According to HSE06 + one-dimensional multiphonon theory, Hg_Sn in rutile SnO₂ in P4₂/mnm, #136 (total spin moment of 1 μB in the +1 charge state and 2 μB in the 0 charge state) (remark: other routes probably dominate; such values missed their lab check badly, and real capture can be far faster) has a direct non-radiative multiphonon capture cross-section for holes at 150 K, defect initially in charge state 0 of 2.9e-18 cm², a direct non-radiative multiphonon capture cross-section for holes at 450 K, defect initially in charge state 0 of 1.5e-18 cm², a Cp (300 K, direct multiphonon capture, defect charge q = 0 before capture) of 1.9e-11 cm³/s and a thermal activation energy of σp near 300 K, hole capture by the defect in charge state 0 of -0.02 eV. According to HSE06 + one-dimensional multiphonon theory, Mo_Ti in tetragonal SrTiO₃ in I4/mcm, #140 (total spin moment of 1 μB in the +1 charge state and 2 μB in the 0 charge state) (remark: the carrier changes its orbital on the way; depends on the cell's size; may include a distortion of the host itself; near or past the s-wave limit, so it only shows fast capture; such values missed their lab check badly, and real capture can be far faster) has a direct non-radiative multiphonon capture cross-section for electrons at 150 K, defect initially in charge state +1 of 1.7e-14 cm².